SnSi2O6 (C2, no. 5), Bi-on-Sn substitution (Bi_Sn), on 1 of 4 sublattice sites
functional: GGA-PBEsol
cell length a: 9.291 Å
b: 4.863 Å
unit-cell edge length c: 5.714 Å
doped-site bond distance d_avg, averaged over the 4 nearest neighbours: 2.108 Å
volumetric strain based on volume per atom: 1.305 %

WMoSSe3 (Cm, no. 8)
functional: PBE+D3(BJ)
cell length a: 12.68 Å
b: 3.248 Å
unit-cell edge length c: 5.626 Å
mass density: 7.950 g/cm3
mean nearest-neighbor separation: 2.468 Å
conventional unit cell angle β: 98.31 degrees